First-principles data

Task: estimate the PBEsol result for the band of the Si-O stretch of OH bonded to Hf and Si (mixed with the torsion of OH bonded to Si; 2 modes per cell) at the reacting site before the step Hf-O-H* + AlMe3 → Hf-O-AlMe2* + CH4 (earlier: HfCl4 binds at O-H and loses Cl as HCl, then H2O replaces the grafted group's Cl with OH, releasing HCl (three times)) on α-cristobalite SiO2(101) with 4.9 single silanols per nm² (1.6 nm² cell) (remark: such values missed their lab check in r2SCAN+rVV10).
Answer: harmonic vibrational frequency (intensity-weighted average) 845 cm-1

Task: estimate the rev-vdW-DF2 result for the band of the bend of SiH bonded to three Si (2 modes per cell) beside the reacting site before the step H2O(g) → OH* + H* (at two bonded surface atoms (bare Si and bare Si)) on (110)-oriented silicon with hydrogen surface termination outside the reaction site (cell covering 1.3 square nanometres).
Answer: harmonic vibrational frequency (intensity-weighted average) 603 cm-1

Task: estimate the r²SCAN+rVV10 result for the band of the antisymmetric deformation of CH3 bonded to Si (6 modes per cell) at the reacting site before the step Cl* + SiMe3* → SiMe3Cl (earlier: SiMe3Cl dissociates at its bond to Cl) on clean Ir(111) (cell covering 1.0 square nanometres) (remark: such values missed their lab check in r2SCAN+rVV10).
Answer: harmonic vibrational frequency (intensity-weighted average) 1429 cm-1 and vibrational wavenumber in the harmonic approximation with hydrogen exchanged for deuterium 1031 cm-1

Task: estimate the rev-vdW-DF2 result for the band of the bend of OH bonded to two Hf (mixed with the bend of OH bonded to three Hf; the 4th highest in wavenumber of 4 such; one mode per cell) at the reacting site after the step O-H* + HfCl4 → O-HfCl3* + HCl on (001) facet of monoclinic HfO₂ hydroxylated to 7.6 bridging OH sites per nm² (cell covering 1.1 square nanometres) (remark: such values missed their lab check in r2SCAN+rVV10; the product may have lower forms; less sure, as it couples to atoms that were held).
Answer: harmonic frequency ω 607 cm-1

Task: estimate the RPBE at r²SCAN's lattice result for the vacancy–B complex (VAs–BGa) in GaAs (charge +1, Cs symmetry, local vibrational mode: the highest of 3).
Answer: harmonic frequency calculated in the 64-atom host supercell with one k-point 642 cm-1

Task: estimate the rev-vdW-DF2 result for the band of the antisymmetric C-H stretch of CH3 bonded to O (2 modes per cell) at the reacting site before the step OMe* → O* + CH3* (earlier: OMe is adsorbed alone) on bare Ru(0001) (1.0 nm² cell) (remark: such values missed their lab check in r2SCAN+rVV10).
Answer: harmonic vibrational frequency (intensity-weighted average) 3012 cm-1

Task: estimate the HSE06 at r²SCAN's lattice result for the N–Sc complex (Nᵢ–Sc_Ga) in GaN (charge 0, C1 but nearly Cs symmetry, local vibrational mode: the 2nd highest of 3, an asymmetric Ga-N-Sc stretch).
Answer: harmonic frequency ω 801 cm-1